DFT results

crystal & system & functional & remark & C_Q(⁶⁷Zn) [MHz] \\
\hline
a-InGaZnO₄ (cooling rate 270 K/ps) & Zn atom (bonded to 4 O; to 3 O without the defect; 3.04 Å from the defect) at an O vacancy holding one H (charge -1; as H on metal; the missing O was bonded to 1 In, 1 Ga and 1 Zn; nearest metals Zn at 1.6 Å, In at 2.0 Å, Ga at 2.5 Å, Zn at 3.1 Å and Zn at 3.5 Å) & LAK on r2SCAN geometries & such values missed their lab check; a learned potential made the glass; it may ionize in a larger cell; metals trap two of the electrons, and in HSE06 such forms are almost never as stable as charge +1; includes a lasting rearrangement of the glass & 15.6 \\